First-principles data

crystal	space group	system	theory	result
Pd₃S₈	R3̄, #148	(101̄1) surface plane	the study of adsorption in BEEF-vdW (on RPBE's structures)	BEEF-vdW error estimate for E_ads(O) 0.05 eV; standard deviation σ_BEEF of the binding energy of adsorbed OOH 0.24 eV; BEEF-vdW ensemble uncertainty in the adsorption energy difference between O and OOH 0.25 eV
CoPt₈	I4/mmm, #139	(301) surface plane	the study of adsorption in BEEF-vdW (on RPBE's structures)	BEEF-vdW error estimate for E_ads(O) 0.23 eV; standard deviation σ_BEEF of the binding energy of adsorbed CO 0.16 eV; BEEF-vdW ensemble uncertainty in the adsorption energy difference between O and CO 0.31 eV
Pd₇Sc₂Nb₁₂Mo₈Se₈S₃₂	R3m, #160	(0001) surface plane, slab: large	the study of adsorption in BEEF-vdW (on RPBE's structures)	BEEF-vdW error estimate for E_ads(O) 0.06 eV; standard deviation σ_BEEF of the binding energy of adsorbed OOH 0.31 eV; BEEF-vdW ensemble uncertainty in the adsorption energy difference between O and OOH 0.29 eV
MgPt₄Sn₇	I4̄2m, #121	(112) surface plane, slab: large	the study of adsorption in BEEF-vdW (on RPBE's structures)	BEEF-vdW error estimate for E_ads(O) 0.59 eV; standard deviation σ_BEEF of the binding energy of adsorbed CO 0.17 eV; BEEF-vdW ensemble uncertainty in the adsorption energy difference between O and CO 0.71 eV
Pt₂GaGe	P2₁, #4	(100) surface plane	the study of adsorption in BEEF-vdW (on RPBE's structures)	BEEF-vdW error estimate for E_ads(O) 0.24 eV; standard deviation σ_BEEF of the binding energy of adsorbed CO 0.43 eV; BEEF-vdW ensemble uncertainty in the adsorption energy difference between O and CO 0.65 eV
Ag₂NiO₂	C2/m, #12	(112̄) surface plane	the study of adsorption in BEEF-vdW (on RPBE's structures)	BEEF-vdW error estimate for E_ads(O) 0.35 eV; standard deviation σ_BEEF of the binding energy of adsorbed OOH 0.64 eV; BEEF-vdW ensemble uncertainty in the adsorption energy difference between O and OOH 0.47 eV
MgPt2Sn3	P42/mcm	(111) surface, slab: large	the study of adsorption in BEEF-vdW (on RPBE's structures)	BEEF-vdW error estimate for E_ads(O) 0.38 eV; standard deviation σ_BEEF of the binding energy of adsorbed CO 0.12 eV; BEEF-vdW ensemble uncertainty in the adsorption energy difference between O and CO 0.41 eV